| Compound | System | Theory | Remark | Result |
|---|---|---|---|---|
| water-solvated [Pt(C3H4N2)(OH)4(H2O)] complex | octahedral, singlet, ligand bound by 1 ring N, protonated at ring N; ligand, in any protonation state: imidazole | B3LYP-D4/C-PCM with 12 explicit outer waters | - | average Pt–N(ring) bond length 2.025 Å; average Pt–OH bond length 2.014 Å; average Pt–OH₂ bond length 2.077 Å; total number of HBs donated to the outer solvating waters 6; n_HB accepted from outer-shell waters 7 |
| aqueous-phase rupture of the Ge–O linkage in Ge(OH)3-OSiH3, a cluster mimicking the oxide on SiGe, by the OH⁻ anion | microsolvated by 4 extra waters, 1 mol/L etchant, associative route | LC-ωPBE-D3(BJ)/SMD//B3LYP-D4 | this method missed its lab check | Gibbs free energy barrier at 25 °C (largest rise from the reactants or any preceding minimum) 27.1 kJ/mol; log₁₀(k_TST/s⁻¹) per bond (25 °C, [etchant] = 1 M) 8.0 |